Simulation summary

## ordered Zr₀.₇₅Ti₀.₂₅N (space group R-3m), (01-18) surface
RPBE results
N adsorption energy (RPBE): 0.52 eV

## ZnRh₃Sm₂ (space group R-3m)
RPBE results
N adsorption energy (RPBE): -0.50 eV

## Pt₅MgP (space group P4/mmm), (001) surface
RPBE results
N adsorption energy (RPBE): 1.17 eV

## TiSc₅N₆ (space group C2/m)
RPBE results
N adsorption energy (RPBE): 0.79 eV

## NbCaN₂ (space group R-3m), (10-14) surface
RPBE results
N adsorption energy (RPBE): 0.99 eV

## FeGe2 (space group I4/mcm), (001) surface, slab: large
RPBE results
N adsorption energy (RPBE): 0.77 eV

## Mn₁₂Dy₂P₇ (space group P-6), (10-10) surface
RPBE results
N adsorption energy (RPBE): -1.21 eV

## GaCo₄Mn₃ (space group I4/mmm), (001) surface
RPBE results
N adsorption energy (RPBE): -1.07 eV

## Nb₅Ti₅Ge₆ (space group Amm2), (100) surface
RPBE results
N adsorption energy (RPBE): -2.33 eV

## Fe4Pt (space group I4/m), (100) surface
RPBE results
N adsorption energy (RPBE): -0.56 eV

## Sc₄O (space group Cmce), (041) surface
RPBE results
N adsorption energy (RPBE): -3.28 eV

## Ti₅Sc₃N₈ (space group R-3m), (01-12) surface
RPBE results
N adsorption energy (RPBE): 1.22 eV

## Sc4SbS3 (space group P63/mmc)
RPBE results
remark: −2.70 eV and −2.09 eV on other faces
N adsorption energy (RPBE): -2.87 eV

## Sn₂Ba₄O (space group P2₁/m), (110) surface
RPBE results
N adsorption energy (RPBE): 0.01 eV

## B1 LaP, (100) surface
RPBE results
N adsorption energy (RPBE): 0.91 eV

## Sc₄GeTe₃ (space group Cmmm), (201) surface
RPBE results
N adsorption energy (RPBE): -0.48 eV

## BiZrTh (space group I4/mmm), (001) surface
RPBE results
N adsorption energy (RPBE): -1.60 eV

## InMgGd (space group P-62m), (11-21) surface
RPBE results
N adsorption energy (RPBE): -1.55 eV

## Ga₂Zn₃Ba₃ (space group Cmcm), (010) surface
RPBE results
remark: relaxed again to a volume 8% larger than its try's
N adsorption energy (RPBE): -0.44 eV

## NiCoU (space group Imma), (010) surface
RPBE results
N adsorption energy (RPBE): -1.52 eV

## Zn₃Y₂Si (space group Pmc2₁)
RPBE results
N adsorption energy (RPBE): -1.12 eV

## CoYPO (space group P4/nmm), (102) surface
RPBE results
N adsorption energy (RPBE): 0.08 eV

## LaZn3Ge (space group Cmcm)
RPBE results
remark: +0.24 eV on another face
N adsorption energy (RPBE): 0.44 eV

## HfGd₂B₄ (space group C2/m), (001) surface
RPBE results
N adsorption energy (RPBE): -0.62 eV

## A15 Nb3Ga (space group Pm-3n)
RPBE results
remark: −2.23 eV and −2.80 eV on other faces
N adsorption energy (RPBE): -2.61 eV

## Nb4CoGe (space group P4/mcc)
RPBE results
remark: −2.32 eV and −2.05 eV on other faces
N adsorption energy (RPBE): -2.48 eV

## Zr₄SiC₂ (space group P6₃/mmc), (0001) surface
RPBE results
N adsorption energy (RPBE): -2.55 eV

## Ga₂Cu₄Ca (space group I4/mmm), (112) surface
RPBE results
remark: relaxed again to a volume 8% larger than its try's
N adsorption energy (RPBE): 0.65 eV

## Mo₃KTe₃ (space group P6₃/m), (10-10) surface
RPBE results
remark: relaxed again to a volume 13% larger than its try's
N adsorption energy (RPBE): 1.48 eV

## ZrMnCuS₄ (space group Imma), (011) surface
RPBE results
N adsorption energy (RPBE): 0.94 eV

## In₃AgNa₂ (space group Pmm2), (100) surface
RPBE results
remark: relaxed again to an a axis 6% longer than its try's
N adsorption energy (RPBE): 1.15 eV

## Zn₃Sc₂Si (space group Pmc2₁), (011) surface
RPBE results
N adsorption energy (RPBE): -1.41 eV